Calculated properties

PET-OMat-S (machine-learned potential) run on Ba4N2ClI (space group R-3m) finished: bulk modulus B0 = 37 GPa
PET-OMAD-S (machine-learned potential) run on chalcopyrite MgSiAs2 finished: bulk modulus B0 = 60 GPa
DFT-PBEsol run on NiLiZn5 (space group P4/mmm) finished: bulk modulus B0 = 86 GPa
PET-OMAD-S (machine-learned potential) run on MoIr5Al4 (space group P4/mmm) finished: bulk modulus B0 = 246 GPa
DFT-PBEsol run on B3PAsSb (space group P3m1) finished: bulk modulus B0 = 133 GPa
PET-OMAD-S (machine-learned potential) run on Mg3Hf3Ir3InGa2 (space group Imm2) finished: bulk modulus B0 = 144 GPa
DFT-PBEsol run on PbCd2Te3 (space group Cc) finished: bulk modulus B0 = 20 GPa
DFT-PBEsol run on Au2AgAl (space group P4/mmm) finished: bulk modulus B0 = 141 GPa
PET-OMat-S (machine-learned potential) run on MgCdSn2As4 (space group I-4) finished: bulk modulus B0 = 45 GPa
PET-OMat-S+D3(BJ) (machine-learned potential) run on Li2MgGeSe4 (space group I-4) finished: bulk modulus B0 = 37 GPa
Stillinger-Weber (force field) run on Cd5ZnSe2Te4 (space group P3m1) finished: bulk modulus B0 = 48 GPa
PET-OMat-S (machine-learned potential) run on LaAg4Ga2 (space group I4/mmm) finished: bulk modulus B0 = 65 GPa
SevenNet-0 (machine-learned potential) run on BeHgGeS4 (space group I-4) finished: bulk modulus B0 = 41 GPa
rVV10 run on Ti2Sn2PtS10 (space group P-3m1) finished: bulk modulus B0 = 42 GPa
PET-OMat-S (machine-learned potential) run on ordered In0.25Al0.75P0.5Sb0.5 (space group P-4m2) finished: bulk modulus B0 = 58 GPa
PET-MAD-S 1.6 (machine-learned potential) run on Cs2SiCl6 (space group Fm-3m) finished: bulk modulus B0 = 12 GPa
DFT-PBEsol run on LiAuAl2S4 (space group I-4) finished: bulk modulus B0 = 63 GPa
MACE-MPA-0 (machine-learned potential) run on FeCu5Pt2 (space group I4/mmm) (remark: not the ground state) finished: bulk modulus B0 = 160 GPa
SevenNet-0 (machine-learned potential) run on Ti2NbCuAl4 (space group Pmmm) finished: bulk modulus B0 = 121 GPa
DFT-PBEsol run on YNi6P4 (space group P-6m2) finished: bulk modulus B0 = 193 GPa
DFT-PBEsol run on Y2Si3Al3 (space group Pmmm) finished: bulk modulus B0 = 85 GPa
SevenNet-0 (machine-learned potential) run on SrLaAg2Ge2 (space group P-3m1) finished: bulk modulus B0 = 45 GPa
hybrid DFT (HSE06) run on KGaGeSe4 (space group I-4) finished: bulk modulus B0 = 20 GPa
MACE-MPA-0 (machine-learned potential) run on NiPdZn5 (space group P4/mmm) (remark: doubtful: it relaxed to a cell whose proportions differ from the given one's by over 8%) finished: bulk modulus B0 = 92 GPa